DFT results

We ran optB86b-vdW on a two-dimensional structure of monoclinic SbVSe4 (space group P2/m, No. 10) (1L) and found that its electronic density of states near the Fermi level (within about 0.2 eV) is 0.686 states/eV per atom and its largest local magnetic moment (spin contribution) is 0.960 Bohr magnetons. When the (001) surface of In (space group I4/mmm) (8.6 Å film) is calculated with DFT-PBE (remark: doubtful), the electronic density of states near the Fermi level (within about 0.2 eV) is 0.576 states/eV per atom. We ran DFT-PBE on rhombohedral CoAl4 (space group R-3m, No. 166) and found that its electronic density of states near the Fermi level (within about 0.2 eV) is 0.515 states/eV per atom, its spin polarization near the Fermi level is -16.74 % and its largest local magnetic moment (spin contribution) is 0.625 Bohr magnetons. When hexagonal Pt2Sn3 (space group P63/mmc, No. 194) is calculated with DFT-PBE, the electronic density of states near the Fermi level (within about 0.2 eV) is 0.324 states/eV per atom. When a (11-20)-oriented slab of MoC (molybdenum monocarbide) (approx. thickness 7 Å, P instead of the outermost C) is calculated with DFT (LDA), the electronic density of states near the Fermi level (within about 0.2 eV) is 0.582 states/eV per atom. We ran DFT-PBE on the (110) face of beta-NiMn (8.1 Å slab) and found that its electronic density of states near the Fermi level (within about 0.2 eV) is 0.598 states/eV per atom, its spin polarization near the Fermi level is -22.04 % and its largest local magnetic moment (spin contribution) is 3.565 Bohr magnetons. We ran DFT-PBE on the (11-20) face of hexagonal HfMoN2 (space group P-6m2, No. 187) (5.9 Å slab) and found that its electronic density of states near the Fermi level (within about 0.2 eV) is 0.606 states/eV per atom. When Pd (palladium) is calculated with AM05, the electronic density of states near the Fermi level (within about 0.2 eV) is 2.262 states/eV per atom and the Fermi-surface average of vF is 2.809 10⁵ m/s. When the (0001) face of rhombohedral Fe3Ni2 (space group R-3m, No. 166) (4.0 Å slab) is calculated with DFT-PBEsol, the electronic density of states near the Fermi level (within about 0.2 eV) is 1.150 states/eV per atom, the spin polarization near the Fermi level is -68.81 % and the largest local magnetic moment (spin contribution) is 2.721 Bohr magnetons. When the (100) face of tetragonal WGe2 (tungsten digermanide) (space group I4/mmm, No. 139) (5.0 Å slab) is calculated with DFT-PBEsol, the electronic density of states near the Fermi level (within about 0.2 eV) is 0.500 states/eV per atom. When the (11-20) surface of CoNi (space group R-3m) (7.3 Å film) is calculated with DFT-PBEsol, the electronic density of states near the Fermi level (within about 0.2 eV) is 1.327 states/eV per atom and the largest local magnetic moment (spin contribution) is 1.905 Bohr magnetons. We ran r²SCAN+rVV10 on orthorhombic ZrSi2 (zirconium disilicide) (space group Cmcm, No. 63) and found that its electronic density of states near the Fermi level (within about 0.2 eV) is 0.197 states/eV per atom. We ran DFT-PBE on hexagonal ordered Ta0.5Nb0.5C (space group P-6m2, No. 187) and found that its electronic density of states near the Fermi level (within about 0.2 eV) is 0.809 states/eV per atom and its Fermi-surface average of vF is 3.406 10⁵ m/s. When the (010) face of orthorhombic HfFeSi (space group Pnma, No. 62) (7.9 Å slab) is calculated with DFT-PBEsol (remark: doubtful), the electronic density of states near the Fermi level (within about 0.2 eV) is 0.954 states/eV per atom. We ran DFT-PBE on a (111)-oriented slab of W (tungsten) (approx. thickness 7 Å, Fe instead of the outermost W) and found that its electronic density of states near the Fermi level (within about 0.2 eV) is 0.934 states/eV per atom, its spin polarization near the Fermi level is -14.93 % and its largest local magnetic moment (spin contribution) is 2.398 Bohr magnetons. We ran DFT-PBEsol on the (10-10) face of hcp hafnium (space group P63/mmc, No. 194) (11.0 Å slab) and found that its electronic density of states near the Fermi level (within about 0.2 eV) is 1.274 states/eV per atom. We ran WC on a (0001)-oriented slab of Pt2Ga3 (approx. thickness 10 Å, Al instead of the outermost Ga) and found that its electronic density of states near the Fermi level (within about 0.2 eV) is 0.186 states/eV per atom. We ran DFT-PBE on a (001)-oriented slab of Co2Ni2Cu (thickness t ≈ 12 Å (ordered-cell indices), Ir substitution at the outermost Co sites) and found that its electronic density of states near the Fermi level (within about 0.2 eV) is 1.300 states/eV per atom, its spin polarization near the Fermi level is -42.25 % and its largest local magnetic moment (spin contribution) is 1.663 Bohr magnetons. When a (001)-oriented slab of In2Sn (approximately 7 Å in thickness, {110}-oriented with respect to the parent tetragonal axes) is calculated with revPBE, the electronic density of states near the Fermi level (within about 0.2 eV) is 0.479 states/eV per atom. We ran DFT-PBE on orthorhombic ordered W0.5Mo0.5Si2 (space group Cmmm, No. 65) (remark: doubtful) and found that its electronic density of states near the Fermi level (within about 0.2 eV) is 0.088 states/eV per atom. When the (100) face of orthorhombic TiVCo2Si2 (space group Pmn21, No. 31) (3.6 Å slab) is calculated with DFT-r2SCAN, the electronic density of states near the Fermi level (within about 0.2 eV) is 0.972 states/eV per atom. When a (001)-oriented slab of CoPt (approximately 9 Å in thickness, {10-10}-oriented with respect to the parent hexagonal axes) is calculated with DFT-PBEsol, the electronic density of states near the Fermi level (within about 0.2 eV) is 1.221 states/eV per atom, the spin polarization near the Fermi level is -68.71 % and the largest local magnetic moment (spin contribution) is 2.046 Bohr magnetons. When a (110)-oriented slab of Ac (actinium) (approx. thickness 10 Å, La instead of the outermost Ac) is calculated with DFT-r2SCAN, the electronic density of states near the Fermi level (within about 0.2 eV) is 1.722 states/eV per atom. When the (11-20) face of PdCoO2 delafossite (8.6 Å slab) is calculated with DFT-PBEsol, the electronic density of states near the Fermi level (within about 0.2 eV) is 0.620 states/eV per atom.